compound, symmetry, system, theory, remark, result
monoclinic ZrO₂, "P2₁/c, #14", "substitutional Ga impurity at the Zr site paired with a substitutional Nb impurity at the Zr site (Ga_Zr–Nb_Zr), charge +1, spin 1/2, about C1 symmetry, nucleus: O with 1 Ga at 2.15 Å and 2 Zr at 2.27 to 2.31 Å, with the most spin", HSE06 hybrid DFT, "a lower, rearranged state exists", l = 1 component of the spin population in the atom's PAW sphere 0.704 electrons
α-Al2O3, R-3c, "Ge on Al's site next to Si on Al's site, charge +1, spin 1/2, about C1 symmetry, nucleus: Al with 6 O at 1.84 to 2.00 Å, 3.43 Å from the atom with the most spin", PBEsol on HSE06 geometries, this charge is never the stable one; the isotropic part lacks core polarization, isotropic hyperfine parameter a for ²⁷Al 9.31 MHz; ²⁷Al dipolar hyperfine coupling b (A∥ = a_iso + 2b) 0.95 MHz
Ruddlesden-Popper Sr₅Ti₄O₁₃ with Sr-site Ba substitution (x = 2/2 per formula unit), -, "lowest arrangement found, stress-free, space group Cc, the ideal Ruddlesden-Popper cell's axes a ≤ b", GGA-PBEsol, "not checked against measurements; functionals disagree on whether it's polar; the cell is polar, so this may be a frozen ferroelectric's response; includes local shifts around the defects", point-charge polarization with formal ionic charges 6.8 μC/cm2
α-cristobalite SiO₂(101) with a single-silanol density of 4.9 nm⁻², -, "band of the bend of OH bonded to Si (mixed with the Si-O stretch of OH bonded to Si; motion of the slab's own bonds; one mode per cell) at the reacting site after the step O-HfCl3* + H → O-HfCl2* + HCl (earlier: HfCl4 binds at O-H and loses Cl as HCl), 1.6 nm² cell", r2SCAN+rVV10, such values missed their lab check in r2SCAN+rVV10; the product may have lower forms, harmonic wavenumber 932 cm-1
cubic Mo, "Im3̄m, #229", "B_i-F_Mo defect pair (F off-center), 108-site supercell, 1.47 Å apart, sharing no host neighbours, B beside 5 Mo, F beside 5 Mo", r2SCAN meta-GGA, -, displacement of F from the ideal lattice site 0.59 Å
clean W(110), -, "B atom (in BH2; bonded to 2 H, and to 4 W of the surface) of the adsorbed product of the step BH3 → BH2* + H*, coverage 0.88 per nm²", r2SCAN ΔSCF on r2SCAN+rVV10 geometries, not checked against measurements; the product may have lower forms, "XPS chemical shift of B 1s vs. B bonded to 3 H in BH₃(g) (adsorbate-free surface work function added) -4.71 eV; B 1s binding-energy shift excluding final-state relaxation, with the pre-adsorption surface work function added (reference: B bonded to 3 H in gas-phase BH₃) 0.55 eV; final-state (FS) term of the B 1s CLS (ref. B bound to 3 H in BH₃ gas, adsorbate-free surface WF added) -5.26 eV"
"initially bare RuAl(110), after adsorbing 16.0 Cl per nm²", -, "removal of one surface atom as Ru(g), 1.00 nm² cell", rev-vdW-DF2//r2SCAN+rVV10, "not checked against measurements; a rebuilt layer, which a real surface needn't reach; an upper bound; r2SCAN+rVV10's magnetism here may be an artefact", "ΔE_rem (minimum over sites found, any ligands supplied by the surface) 7.86 eV"
TiAlN2, I41/amd, "Be migration by the vacancy mechanism, an ordered alloy, on N's site, paired with a vacancy of N", PBEsol on r2SCAN geometries, not checked against measurements, "Eb(solute–vacancy), with Eb > 0 for attraction 0.49 eV"
(0001)-oriented wurtzite Al₀.₆₇Sc₀.₃₃N sandwiched between bottom W(110) and top Al(111) in short circuit, -, "8 cation planes thick, ordered alloy with zigzag chains of the rarer cation, bcc W and fcc Al strained to fit the film, abrupt single-domain model", r2SCAN+rVV10, not checked against measurements; an electrode reconstructed, "ΔΦBn (mean of top and bottom interfaces, up minus down polarization) -0.23 eV; energy asymmetry between the polar states, E(Pup) − E(P_down) 0.38 J/m^2; top-electrode bias that makes the up and down polarization states degenerate, to first order -0.17 V"
bare Si(100) slab with p(2×2) dimer buckling, -, "C atom (bonded to 3 C and N; C-C 1.52 to 1.53 Å, C-N 1.55 Å) of intact adsorbed SiH2(NHtBu)2, coverage 0.42 per nm²", PBEsol ΔSCF on r2SCAN+rVV10 geometries, "not checked against measurements; at best metastable, as a reacted form is lower", core-level C 1s binding-energy shift (relative to C bonded to N and 3 C in gaseous SiH2(NHtBu)2) 0.11 eV
MgO, Fm-3m, "interstitial O, net spin 1 μB at charge -1 and 0 μB at charge -2", HSE06 hybrid DFT, "one charge is never the lowest (negative U); the carrier changes its orbital on the way; one vibration describes it poorly; such barriers missed their lab check, and real ones can be far lower", "electron capture barrier Eb (classical, CCD, initial charge state q = -1) 0.14 eV; Eb (Marcus), electron capture, q = -1 0.06 eV; nonradiative hole capture barrier in the Marcus approximation, charge state -2 before capture 0.48 eV"
the reaction NH2N* → NH2* + N* on Ir(100), -, -, r2SCAN+rVV10//rev-vdW-DF2, not checked against measurements, "energy change of the surface reaction, each species adsorbed on its own -1.31 eV"
gas-phase adduct of CoCl₂ with CH₃OH preceding protonolysis to Co(CH₃O)Cl and HCl, -, quartet, ωB97M-V//ωB97X-D3(BJ), not checked against measurements, relative enthalpy at 298 K (vs. separated reactants) -89.2 kJ/mol
gas-phase ligand exchange MoO2(acac)2 + SiH2I2 → MoO2(acac)I + SiH2IOC(CH3)(CHC(CH3)(O)), -, acac: acetylacetonate, ωB97M-V//ωB97X-D3(BJ), -, "transmission coefficient κ (Eckart tunneling, highest TS, 100 °C) 1; transmission coefficient κ (Eckart tunneling, highest TS, 200 °C) 1; transmission coefficient κ (Eckart tunneling, highest TS, 300 °C) 1; transmission coefficient κ (Eckart tunneling, highest TS, 400 °C) 1"
dissociation of SiH₂Cl₂* into SiH₂Cl* and Cl* on the Si-terminated Mo₃Si(110) surface precovered with 8.9 Si atoms/nm², -, 1.35 nm² cell, rev-vdW-DF2, this method missed its lab check on clean surfaces' barriers, "transition-state energy relative to the adsorbed reactant 0.63 eV; Ea,rev (from separately adsorbed products) 1.52 eV; transition-state level on the energy profile, with the gas-phase reactant as zero 0.18 eV"
(111)A-oriented GaAs with a clean 2×2 surface, -, "reaction GaCl3(g) → GaCl2* + Cl* (dissociative adsorption; GaCl2 goes to the As atom and Cl to the Ga atom) at two bonded surface atoms (bare Ga and bare As), 1.66 nm² cell", transition-state theory on RPBE//r2SCAN+rVV10, r2SCAN+rVV10 missed its lab check on barriers, common logarithm of the rate constant in s⁻¹ for the adsorbed reactant to cross the barrier at 400 °C 11.0; common logarithm of the rate constant in s⁻¹ for the adsorbed reactant to cross the barrier at 550 °C 11.3; common logarithm of the rate constant in s⁻¹ for the adsorbed reactant to cross the barrier at 700 °C 11.5
extra O atom at an interstitial site near the SiO₂/Si₃N₄ interface, -, "5.8 Å into the amorphous SiO2 from interface 1, bonded to 1 O + 1 Si at charge 0, bonded to 2 Si at charge -2", HSE06 hybrid DFT, one site in one model; one charge is only metastable; the defect moves or rebonds away from this site; its depth differs with its charge; this method missed its lab check, "defect level (-1/-2) above EV of a-Si₃N₄ -0.44 eV; trap depth below the conduction band of amorphous Si₃N₄, -1/-2 transition 4.89 eV; defect level (-1/-2) above EV of a-SiO₂ 1.94 eV; trap depth below the conduction band of amorphous SiO₂, -1/-2 transition 5.53 eV"
NbN, P-6m2, "Cl trapped at a vacancy of Nb, Cl next to 6 N and 8 Nb", r2SCAN meta-GGA, "rough, from a coarse k-mesh", V_rel 4.2 Å³
beta-Ga₂O₃, "C2/m, #12", "substitutional Fe impurity at the Ga site paired with a substitutional Li impurity at the Ga site (Fe_Ga–Li_Ga), charge -1, spin 2, on the Ga site with 4 O at a mean 1.84 Å and the Ga site with 6 O at a mean 2.00 Å, about C1 symmetry, nucleus: O with 3 Ga at 1.86 to 2.07 Å and 1 Fe at 2.12 Å, 2.12 Å from the atom with the most spin", PBEsol on HSE06 geometries, -, ¹⁷O isotropic hyperfine coupling constant -11.2 MHz; anisotropic ¹⁷O hyperfine coupling constant b (A∥ = a + 2b) -2.90 MHz; ¹⁷O quadrupolar coupling constant CQ -2.29 MHz; N↑ − N↓ in the atom's Voronoi cell 0.068 electrons
Ru(acac)2(CO)₂(ads) → Ru(CH₃C(O)CHC(CH₂)O)(acac)(CO)₂(ads) + H(ads) on O-precovered Ru(0001) (7.5 O/nm²), -, "1.59 nm² cell, acac: acetylacetonate", harmonic transition-state theory on rev-vdW-DF2, "this method missed its lab check on clean surfaces' barriers; any barrier to entering the layer is left out; may be too fast, as any rise to the separated fragments isn't counted", "base-10 logarithm of the reaction probability per incident gas molecule at 300 °C, if not blocked by the layer 0.0"
Ni3Si, Pm-3m, "Pd migration by the vacancy mechanism, on Ni's site, paired with a vacancy of Ni, rich limits set by the pure elements or spontaneous vacancies, ignoring other compounds", r2SCAN meta-GGA, this method missed its lab check; an upper bound; diffusion in real samples may be far faster, diffusion activation energy at the equilibrium vacancy concentration under Ni-rich conditions 2.57 eV; diffusion activation energy at the equilibrium vacancy concentration under Si-rich conditions 1.99 eV
CuAl2, I4/mcm, "dissolved Bi, rich limits set by the pure elements or spontaneous vacancies, ignoring other compounds", PBEsol on r2SCAN geometries, the same calculation in r2SCAN missed its lab check; this route is in doubt, "equilibrium activation energy Q for diffusion via Al vacancies in the Cu-rich limit, measured from its lowest-energy site 1.68 eV; equilibrium activation energy for diffusion by the Al vacancy mechanism, relative to its most stable site (Al-rich limit) 1.95 eV"
2H-AlN, -, "substitutional B impurity at the Al site paired with a vacant N site (B_Al–Va_N), charge 0, spin 1/2, about Cs symmetry, nucleus: N with 1 B at 1.60 Å and 3 Al at 1.90 to 1.94 Å, 1.6 Å from the atom with the most spin", PBEsol on HSE06 geometries, -, ¹⁴N Fermi contact hyperfine constant 13.0 MHz; nitrogen-14 anisotropic hyperfine parameter (A∥ − a)/2 1.70 MHz; ¹⁴N nuclear quadrupole coupling constant 1.29 MHz; N↑ − N↓ in the atom's Voronoi cell 0.046 electrons
orthorhombic IrSi, "Pnma, #62", "vacancy-mediated Zr diffusion, on Ir's site, paired with a vacancy of Ir, axes b < a < c, rich limits set by the pure elements or spontaneous vacancies, ignoring other compounds", r2SCAN meta-GGA, this method missed its lab check; may not be converged with the cell's size; diffusion in real samples may be far faster, diffusion activation energy at the equilibrium vacancy concentration under Ir-rich conditions 3.77 eV; diffusion activation energy at the equilibrium vacancy concentration under Si-rich conditions 2.30 eV